Calculated properties

1. Ca2NiAs2 in Cmc21, No. 36: r2SCAN plasma frequency 2.47 eV, RMS Fermi velocity 3.39 ×10⁵ m/s, ρλ 30.2 ×10⁻¹⁶ Ω m², min. plasma freq. 0.41 eV, maximum plasma frequency 4.08 eV, ρλ product along the best axis 11.4 ×10⁻¹⁶ Ω m²
2. Ti2Co5AlB2 in P4/mbm, No. 127: r2SCAN plasma frequency 2.88 eV, RMS Fermi velocity 2.87 ×10⁵ m/s, ρλ 19.0 ×10⁻¹⁶ Ω m², min. plasma freq. 1.63 eV, maximum plasma frequency 4.42 eV, ρλ product along the best axis 9.16 ×10⁻¹⁶ Ω m²
3. TiRhZn2 in Pmmn, No. 59: r2SCAN plasma frequency 3.77 eV, RMS Fermi velocity 4.16 ×10⁵ m/s, ρλ 15.2 ×10⁻¹⁶ Ω m², min. plasma freq. 3.25 eV, maximum plasma frequency 4.07 eV, ρλ product along the best axis 14.6 ×10⁻¹⁶ Ω m²
4. La3Ge5 in Fdd2, No. 43: r2SCAN plasma frequency 2.00 eV, RMS Fermi velocity 2.74 ×10⁵ m/s, ρλ 36.9 ×10⁻¹⁶ Ω m², min. plasma freq. 1.64 eV, maximum plasma frequency 2.52 eV, ρλ product along the best axis 25.9 ×10⁻¹⁶ Ω m²
5. Ti2FeNiIr2Ga2 in P-4m2, No. 115: r2SCAN plasma frequency 3.59 eV, RMS Fermi velocity 3.87 ×10⁵ m/s, ρλ 15.3 ×10⁻¹⁶ Ω m², min. plasma freq. 2.64 eV, maximum plasma frequency 3.98 eV, ρλ product along the best axis 13.0 ×10⁻¹⁶ Ω m²
6. Ba3Zn2Sb4 in C2/m, No. 12: r²SCAN+rVV10 plasma frequency 1.01 eV, RMS Fermi velocity 2.06 ×10⁵ m/s, ρλ 106 ×10⁻¹⁶ Ω m², min. plasma freq. 0.68 eV, maximum plasma frequency 1.28 eV, ρλ product along the best axis 70.3 ×10⁻¹⁶ Ω m²
7. Sr3Au4Sb2 in C2/m, No. 12: r²SCAN+rVV10 plasma frequency 3.30 eV, RMS Fermi velocity 6.89 ×10⁵ m/s, ρλ 33.1 ×10⁻¹⁶ Ω m², min. plasma freq. 0.63 eV, maximum plasma frequency 4.26 eV, ρλ product along the best axis 20.9 ×10⁻¹⁶ Ω m²
8. Ca2Ni12Si7 in P-6: r2SCAN plasma frequency 2.52 eV, RMS Fermi velocity 2.31 ×10⁵ m/s, ρλ 19.7 ×10⁻¹⁶ Ω m², min. plasma freq. 2.01 eV, maximum plasma frequency 3.31 eV, ρλ product along the best axis 12.4 ×10⁻¹⁶ Ω m²